Calculations on Ti on Hf's site next to Zr on Hf's site in HfO2 (Pca21) (charge -1, spin 1/2, about C1 symmetry, nucleus: Zr with 7 O at 2.04 to 2.30 Å, part of the defect, 3.73 Å from the atom with the most spin) with DFT-HSE06 (remark: the electron may be partly the host's own) yield a spin density integrated over the atom's Voronoi cell of 0.004 electrons and a d-orbital spin population in the atom's PAW sphere of 0.003 electrons.
With DFT-HSE06, we obtain for P on Si's site next to a vacancy of C in 3C-SiC (F-43m) (3C polytype, charge 0, spin 1/2, about Cs symmetry, nucleus: Si with 4 C at 1.87 to 1.89 Å, 3.03 Å from the atom with the most spin) a spin density integrated over the atom's Voronoi cell of 0.021 electrons, an integrated s spin density inside the atomic PAW sphere of 0.002 electrons, a site-projected net spin of p character (PAW sphere) of 0.007 electrons and a d-orbital spin population in the atom's PAW sphere of 0.003 electrons.
With r2SCAN on HSE06 geometries, we obtain for a vacancy on the O sublattice adjacent to a Ta-for-Hf substitution in HfZrO4 (Pc) (polar orthorhombic phase, Hf and Zr in alternate (001) planes, charge 0, spin 1/2, on the O site with 2 Hf and 2 Zr at a mean 2.19 Å, about C1 symmetry, nucleus: Ta with 6 O at 2.03 to 2.18 Å, part of the defect and with the most spin) a spin density integrated over the atom's Voronoi cell of 0.543 electrons.
Calculations on Os on Zr's site in monoclinic ZrO2 (P21/c) (charge -3, spin 1/2, about C1 symmetry, nucleus: Zr with 7 O at 2.06 to 2.22 Å, 3.55 Å from the atom with the most spin) with PBEsol on HSE06 geometries (remark: this charge is never the stable one) yield a spin density integrated over the atom's Voronoi cell of 0.005 electrons.
With DFT-HSE06, we obtain for a Ni-for-La substitution in A-type La2O3 (charge +1, spin 2, about Cs symmetry, nucleus: Ni with 4 O at 1.86 to 1.93 Å, part of the defect and with the most spin) (remark: a lower, rearranged state exists) a spin density integrated over the atom's Voronoi cell of 2.076 electrons, an integrated s spin density inside the atomic PAW sphere of 0.004 electrons, a site-projected net spin of p character (PAW sphere) of 0.027 electrons and a d-orbital spin population in the atom's PAW sphere of 1.989 electrons.
Calculations on Se on Si's site next to Se on Si's site in diamond cubic Si (Fd-3m) (charge +1, spin 1/2, about D3d symmetry, nucleus: Si with 4 Si at 2.35 to 2.36 Å, 4.45 Å from the atom with the most spin, mean of 6 alike) with PBEsol on HSE06 geometries (remark: probably depends on the cell's size; sensitive to the k-mesh) yield a spin density integrated over the atom's Voronoi cell of 0.002 electrons.
With PBEsol on HSE06 geometries, we obtain for a Mn-for-Ga substitution in GaP (charge 0, spin 2, about C3v symmetry, nucleus: P with 3 Ga at 2.34 to 2.35 Å and 1 Mn at 2.40 Å, 2.4 Å from the atom with the most spin, mean of 3 alike) a spin density integrated over the atom's Voronoi cell of 0.029 electrons.
Calculations on interstitial W in zinc-blende SiGe (F-43m) (an ordered alloy, charge +1, spin 1/2, about C3v symmetry, nucleus: Si with 4 Ge at 2.40 to 2.51 Å and 1 W at 2.44 Å, 2.44 Å from the atom with the most spin, mean of 3 alike) with DFT-HSE06 (remark: sensitive to the k-mesh) yield a spin density integrated over the atom's Voronoi cell of 0.021 electrons, an integrated s spin density inside the atomic PAW sphere of -0.001 electrons and a d-orbital spin population in the atom's PAW sphere of 0.003 electrons.